DFT results

When ZnSnF4 in P-1 is calculated with r²SCAN+rVV10, the density is 5.47 g cm⁻³, the ΔE vs. competing phases is 13 meV atom⁻¹ and the cohesive energy per atom is 3.97 eV per atom.

We ran r2SCAN on LaBa<sub>4</sub>O<sub>5</sub> in I4, No. 79 and found that its density is 6.29 g cm⁻³, its ΔE vs. competing phases is 30 meV atom⁻¹, its cohesive energy per atom is 5.45 eV per atom and its density of states at the Fermi level is 0.21 per eV per atom.

When Sc3GeN2 in P-3m1 is calculated with r2SCAN, the density is 4.66 g cm⁻³, the ΔE vs. competing phases is 57 meV atom⁻¹, the cohesive energy per atom is 5.94 eV per atom and the density of states at the Fermi level is 0.17 per eV per atom.

We ran r2SCAN on ScCuBaS<sub>3</sub> in Cmcm, No. 63 and found that its density is 4.42 g cm⁻³, its ΔE vs. competing phases is -67 meV atom⁻¹ and its cohesive energy per atom is 5.02 eV per atom.

When InTl<sub>2</sub>La in P4/mmm, No. 123 is calculated with r2SCAN, the density is 9.71 g cm⁻³, the ΔE vs. competing phases is 9 meV atom⁻¹ and the density of states at the Fermi level is 0.52 per eV per atom.

We ran r2SCAN on Ti<sub>2</sub>SiC in P6<sub>3</sub>/mmc, No. 194 and found that its density is 4.39 g cm⁻³, its ΔE vs. competing phases is 34 meV atom⁻¹, its cohesive energy per atom is 6.27 eV per atom and its density of states at the Fermi level is 0.36 per eV per atom.

We ran r2SCAN on hexagonal Al<sub>2</sub>BaO<sub>4</sub> in P6<sub>3</sub>, No. 173 and found that its density is 4.07 g cm⁻³, its ΔE vs. competing phases is -23 meV atom⁻¹ and its cohesive energy per atom is 6.27 eV per atom.

When Al<sub>4</sub>GaFe<sub>7</sub> in Cm, No. 8 is calculated with r2SCAN, the density is 6.21 g cm⁻³, the ΔE vs. competing phases is 61 meV atom⁻¹, the cohesive energy per atom is 4.31 eV per atom and the density of states at the Fermi level is 0.49 per eV per atom.